GGA-PBEsol gives Al on Ta's site in a stack of amorphous SiO2 between TaN(001) electrodes with 4.0 more O per nm² (2.1 Å from the electrode's outer plane at interface 1, at a site bonded to 5 N + 1 O, 8.0×10¹³ per cm²) (remark: one site in one model; the defect moves or rebonds away from this site; includes another atom's leaving its site; another form of the defect shifts it differently; only its sign was checked against measurements) a change in the barrier to electrons at the gate electrode (positive when the effective work function goes up) of -1.23 eV.

LAK predicts that interstitial H in a heterostructure of monoclinic HfO₂(001) between TiN(111) electrodes (2.8 Å inside the electrode from interface 1, 6.3×10¹³ per cm²) (remark: one site in one model; only its sign was checked against measurements) has a change in the barrier to electrons at the gate electrode (positive when the effective work function goes up) of 0.03 eV.

LAK predicts that F on the O site of an amorphous HfO₂ film stacked between Ru(0001) electrodes (4.0 Å from the electrode's outer plane at interface 1, in the amorphous HfO2, at a site bonded to 3 Hf, 10.5×10¹³ per cm²) (remark: one site in one model; the defect moves or rebonds away from this site; only its sign was checked against measurements) has a change in the barrier to electrons at the gate electrode (positive when the effective work function goes up) of -0.06 eV.